[DFT-r2SCAN] trigonal LaF₃ (P-3c1, #165): highest polar longitudinal frequency = 452 cm-1
[r2SCAN and HSE06] Cs4IrO4 (C2/m): highest polar longitudinal frequency = 644 cm-1
[r2SCAN and r2SCAN+rVV10] α-ZrNI (Pmmn): highest polar longitudinal frequency = 670 cm-1
[DFT-r2SCAN] monoclinic OsPS (P2₁/c, #14): highest polar longitudinal frequency = 474 cm-1